{"compound": "hydroxylated α-Al2O3(0001) termination with 15.3 μ-OH/nm²", "system": "Al atom (bonded to C and 2 Cl, and to O of the surface) of intact adsorbed AlMeCl2, coverage 0.73 per nm²", "method": "r²SCAN ΔSCF on r²SCAN+rVV10 geometries", "remark": "its lab check passed, but had no case like this", "ΔBE(Al 2p3/2) vs. the substrate peak [eV]": 1.17, "Al 2p3/2 BE shift from the substrate line (initial-state part only) [eV]": 1.00, "final-state contribution to the Al 2p3/2 core-level shift relative to the substrate peak [eV]": 0.17}